Compound; Symmetry; Functional; Average nearest-neighbor distance at the 12-coordinate Hf site [Å]
monoclinic HfNbAl6; C2/m, monoclinic; PBEsol; 2.869